HSE06 ΔSCF on r2SCAN+rVV10 geometries predicts that an N atom (in C4H12NSi; bonded to 2 C and Si, and to Hf of the surface) of reacted SiMe2(NMe2)2 (split into C4H12NSi (on Hf and O) and C2H6N (on Hf)) on pristine (-111) facet of m-HfO2 (surface concentration Γ = 0.76 nm⁻²) (remark: its lab check passed, but had no case like this; other products may be lower) has a core-level N 1s binding energy (from the vacuum level of the adsorbate-free surface, calibrated to one measured line) of 404.69 eV.
ωB97X-D3(BJ) gives ligand exchange between MoF6 and SiH3N(CH3)2 to give Mo(N(CH3)2)F5 and SiH3F in the gas phase a reaction entropy at 298 K and 1 bar of 17.8 J/(mol K) and a zero-point contribution to the reaction enthalpy of -1.9 kJ/mol.
harmonic transition-state theory on rev-vdW-DF2 predicts that the reaction Mo((CH3)3CN)2(N(CH3)2)2* → Mo((CH3)3CN)(N(CH3)2)2* + (CH3)3CN* on Si-terminated tetragonal MoSi2(112) precovered with 15.7 Si per nm² (1.65 nm² cell) (remark: this method missed its lab check on clean surfaces' barriers; the surface itself rearranges; the layer rearranges into a lower form than its reference; the search may have missed a lower arrangement of the layer; the layer is metastable; only an estimate, as no saddle converged; may be too fast, as any rise to the separated fragments isn't counted) has a log10 of the forward rate constant in s⁻¹ (200 °C) of -1.6, a log10 of the forward rate constant in s⁻¹ (300 °C) of 0.8, a log10 of the forward rate constant in s⁻¹ (400 °C) of 2.4 and a log10 of the reaction probability per collision from the gas (300 °C) of 0.0.
transition-state theory on optB88-vdW//r2SCAN+rVV10 gives the reaction RuCpEt(CO)2 → Ru(C5H5)Et(CO)* + CO* (RuCpEt(CO)2 = dicarbonyl(cyclopentadienyl)(ethyl)ruthenium) at a full inhibitor layer of acetylacetone (enol) (bound by Hacac → C5H7O2* + ½ H2; 2.5 per nm²) on clean Ru(0001) (in-plane cell area 1.57 nm², pressure of the gas 10 Pa) (remark: not checked against measurements; from a constrained structure, not a true saddle; the inhibitors move aside, over an unknown barrier; the product can fall back, so it assumes a further step that takes 1 s; with estimated vibrations) a log10 of the net rate per site in s⁻¹, ignoring competing reactions (150 °C) of -11.2, a log10 of the net rate per site in s⁻¹, ignoring competing reactions (250 °C) of -11.9 and a log10 of the net rate per site in s⁻¹, ignoring competing reactions (350 °C) of -12.3.
scalar-relativistic r2SCAN gives an isolated neutral H–Ga atom pair (lowest state found, V(r)/(Z_1Z_2e²/4πε_0r)) (remark: not checked against measurements) a screening function (0.25 Å apart) of 0.232, a screening function (0.3 Å apart) of 0.179, a screening function (0.35 Å apart) of 0.141, a screening function (0.4 Å apart) of 0.113, a screening function (0.45 Å apart) of 0.0920 and a screening function (0.5 Å apart) of 0.0762.
rev-vdW-DF2 with spin-orbit coupling gives monolayer MoSe2 on monolayer WSe2 in the antiparallel AbA BaB configuration (sites labeled bottom to top, uppercase for anions, layers strained to the same lattice parameter, carriers induced equally by top and bottom gates, Fermi-Dirac occupations at 300 K, frozen geometry) (remark: not checked against measurements) a share of the carriers on layer 1 from the bottom with 0.3×10¹³ electrons per cm² of 0.36, a share of the carriers on layer 2 from the bottom with 0.3×10¹³ electrons per cm² of 0.64, a share of the carriers on layer 1 from the bottom with 1×10¹³ electrons per cm² of 0.36, a share of the carriers on layer 2 from the bottom with 1×10¹³ electrons per cm² of 0.64, a share of the carriers on layer 1 from the bottom with 3×10¹³ electrons per cm² of 0.38 and a share of the carriers on layer 2 from the bottom with 3×10¹³ electrons per cm² of 0.62.
DFT (r2SCAN) predicts that dissolved Sn in NiSi (Pnma) (rich conditions defined by equilibrium with the elemental solids or by vacancy formation energies falling to zero, other intermetallic or compound phases disregarded) (remark: not checked against measurements) has an equilibrium activation energy of diffusion as an interstitial, from its most stable site (Ni-rich) of 5.73 eV and an equilibrium activation energy of diffusion as an interstitial, from its most stable site (Si-rich) of 4.78 eV.
scalar-relativistic r2SCAN gives an isolated neutral Ga–Nb atom pair (lowest state found, E(AB) − E(A) − E(B)) (remark: not checked against measurements) an interaction energy (0.3 Å apart) of 8115.6 eV, an interaction energy (0.35 Å apart) of 5470.3 eV, an interaction energy (0.4 Å apart) of 3788.0 eV, an interaction energy (0.45 Å apart) of 2704.4 eV, an interaction energy (0.5 Å apart) of 1995.2 eV and an interaction energy (0.6 Å apart) of 1074.6 eV.